formula, symmetry, measured, functional, K_0 [GPa]
Al2SnNi4Y, "R-3m, rhombohedral", -, GGA-PBEsol, 105
ZnSiO3, R-3c, "ZnSiO3 (ilmenite): bulk modulus = 216 GPa (K' assumed 4, static compression XRD)", rigid-ion Morse (force field), 251
CuCo2Zr3, "P4/mmm, tetragonal", -, MACE-MPA-0 (machine-learned potential), 119
AsNi2GaO6, "R3, rhombohedral", -, MACE-MPA-0 (machine-learned potential), 199